DFT results

1. Al0.75Ga0.25As/In0.1875Ga0.8125As0.5625P0.4375 on GaAs(001): HSE06+SOC conduction band lineup (second layer measured from the first layer) -0.176 eV, valence band lineup (first layer measured from the second layer) -0.262 eV, theoretical Eg(first layer) 1.961 eV, theoretical Eg(second layer) 1.522 eV